DFT results

TiZrSr2O6 (P4/mcc), ε_biax = +1% in the (001) plane
functional: PBE
theoretical Eg: 2.6 eV

W2SSe3 (P-3m1)
functional: HSE06@PBE
theoretical Eg: 1.0 eV

NbReTe4 (P3m1)
functional: RPBE
theoretical Eg: 0.0 eV

CsCl-type CsI (Pm-3m)
functional: TASK
theoretical Eg: 6.3 eV
experimental value: band gap = 6.4 eV

VWS4 (P-6m2), ε_biax = -3% in the (0001) plane
functional: LDA (VWN)
theoretical Eg: 0.0 eV

InBN2 (P-4m2), +1.5% [110] uniaxial strain
functional: HSE06@PBE
theoretical Eg: 1.7 eV

L11 PtPd
functional: LAK
theoretical Eg: 0.0 eV

H2HfTeO6 (R-3)
functional: PBE
theoretical Eg: 2.6 eV